DFT results

With TASK, we obtain for the Si vacancy (V_Si) near the SiO2/4H-SiC(1-100) interface (5.6 Å into the 4H-SiC from interface 2, at a site bonded to 4 C) (remark: one site in one model; a metastable level in HSE06; the defect moves or rebonds away from this site; the same calculation in HSE06 missed its lab check) a thermodynamic transition level ε(+1/0) relative to the 4H-SiC valence band maximum of 1.87 eV and a thermodynamic transition level ε(0/-1) relative to the 4H-SiC valence band maximum of 0.89 eV.
With PBEsol on rescaled r2SCAN geometries, we obtain for the Mn_Co + O_i defect complex in Co (space group Fm-3m, #225) (108-site supercell, 3.98 Å apart, sharing 1 host neighbour, O beside 6 Co, parallel moments) (remark: not checked against measurements) a binding energy E_b (positive values indicate an attractive interaction) of -0.023 eV.
With r2SCAN+rVV10, we obtain for the (0001) surface of GaN with an F : top-Ga ratio of 3 : 4, loaded with 1.0 HF/nm² (1.05 nm² cell) (remark: from a provisional projection; the polar slab has an unscreened field) a mean F-Ga ICOHP for added F bonded to 3 Ga of -2.64 eV and a mean F-Ga bond order (ICOBI) for added F bonded to 3 Ga of 0.25.
With PBEsol on HSE06 geometries, we obtain for a pair made of substitutional Y on the Zr site and substitutional W on the Hf site in ordered Hf0.5Zr0.5O2 (space group Pc, #7) (polar orthorhombic phase, Hf and Zr in alternate (001) planes, charge -1, spin 1, about C1 symmetry, nucleus: Hf with 7 O at 2.05 to 2.24 Å, 3.52 Å from the atom with the most spin) (remark: hardly checked against measurements for such a metal; the isotropic part lacks core polarization) an isotropic component of the ¹⁷⁷Hf hyperfine tensor of 5.87 MHz and a ¹⁷⁷Hf dipolar HFC A_dip (A∥ = A_iso + 2A_dip) of 0.37 MHz.
Calculations on an ordered monolayer of the phosphonic acid C11H23O3P (R-PO(OH)2 → RPO3H* + ½ H2, R = undec-10-enyl) on unmodified tantalum (110) (5.21 molecules per nm², 2 per cell) with BEEF-vdW on rev-vdW-DF2 geometries (remark: not checked against measurements) yield an energy change per molecule on reaction of the gas with the uncoated surface (negative if energy is released) of -3.01 eV and a bare-surface work function Φ_0 of 5.01 eV.
Calculations on N2O* → NO* + N* on Ir(111) with 2.5 Me-amd per nm² (1.61 nm² cell, Me-amd: N,N'-dimethylacetamidinate) with r2SCAN+rVV10//rev-vdW-DF2 (remark: not checked against measurements) yield a reaction energy E_rxn, non-interacting separate adsorbates of -1.16 eV.
With ωB97M-V//ωB97X-D3(BJ), we obtain for the gas-phase dissociative ionization e⁻ + Y(OEt)3 → Y(OEt)2 + OEt⁺ (rearranged) + 2 e⁻ (remark: not checked against measurements) a thermochemical onset at 0 K of 11.00 eV.
Calculations on a pair made of N on the O site and substitutional Al on the Si site in sinoite (Si2N2O) (in its lowest form at each charge) with HSE06 (remark: the supercell may bias an open shell's anisotropy; not checked against measurements) yield a change in defect formation energy at -1.5% volumetric strain under hydrostatic deformation, charge state 0 of 132 meV, a change in defect formation energy at +1.5% volumetric strain under hydrostatic deformation, charge state 0 of -144 meV, an E_form(ε_biax = -2%) − E_form(ε_biax = 0), (001) plane, q = 0 of 264 meV, an E_form(ε_biax = +2%) − E_form(ε_biax = 0), (001) plane, q = 0 of -358 meV, a ΔE_f (q = 0) at -1% strain under uniaxial stress along [100] of 45 meV and a ΔE_f (q = 0) at +1% strain under uniaxial stress along [100] of -52 meV.
Calculations on the 13 non-hydroxyl O atoms (those within 4 Å of the defect) at interstitial H (charge -1; as a hydroxyl; nearest metals Zn at 2.4 Å, Zn at 2.5 Å, Zn at 2.7 Å, Zn at 2.8 Å and In at 2.8 Å) in amorphous oxide of In and Zn in the atomic ratio 1:5 with r2SCAN (remark: not checked against measurements; a learned potential made the glass; it may ionize in a larger cell; metals trap two of the electrons, and in HSE06 such forms are almost never as stable as charge +1; includes a lasting rearrangement of the glass; without the cell's charged background, about 0.2 eV higher per unit of positive charge) yield a site-averaged initial-state O 1s CLBE shift relative to the same sites without the defect of 0.08 eV.
With RPBE//rev-vdW-DF2, we obtain for Mo(CH2CHCHCH2)2(CH2CHCHCH)(ads) → Mo(CH2CHCHCH2)2(ads) + CH2CHCHCH(ads) on Mo(110) an energy barrier for the surface reaction from the adsorbed initial state of 1.92 eV.
With HSE06 on r2SCAN geometries, we obtain for a Zn atom (neighbours O at 1.96, 2.00, 2.01 and 2.02 Å; nearest metal Zn at 2.87 Å; 3.45 Å from the defect) at an O vacancy holding one H (charge 0; as H on metal; the missing O was bonded to 2 In and 1 Zn; nearest metals In at 2.1 Å, Zn at 2.5 Å, In at 2.5 Å, Zn at 2.6 Å and Zn at 3.7 Å) in low-density a-InGaZnO4 (ρ = 4.75 g/cm³) (remark: a learned potential made the glass; this form is never the stable one in HSE06) an integrated s spin density within the atom's PAW sphere of 0.002 electrons, a n_p↑ − n_p↓ within the atomic PAW sphere of 0.002 electrons and an atomic d spin population ρ_d within the PAW radius of 0.001 electrons.
Calculations on the aqueous cleavage of the In-N bond of In(NH2)2(NH3)-NHIn(NH2)2(NH3) (a cluster model of InN) by HF (3 further explicit waters, etchant at 1 mol/L, a path on which the metal first binds the new group) with ωB97M-V/C-PCM//B3LYP-D4 (remark: this method missed its lab check; includes the metal's uptake of water; the metal may hold too few waters; forms with a further bridge, which can be much lower, were left out) yield a relative Gibbs energy of the pre-reactive complex (25 °C, separated reactants as zero) of -217.5 kJ mol⁻¹, an activation free energy from the separated reactants to the first transition state (In–F bond formation) at 25 °C of -200.5 kJ mol⁻¹, a relative Gibbs energy ΔG of the intermediate (bond uncleaved, incoming non-water group bound to the metal, 25 °C, separated reactants as zero) of -216.1 kJ mol⁻¹, a Gibbs energy at 25 °C of the second transition state, where the indium–nitrogen bond breaks, referenced to infinitely separated reactants of -170.9 kJ mol⁻¹ and a ΔG(separated reactants → product complex) at 25 °C of -192.4 kJ mol⁻¹.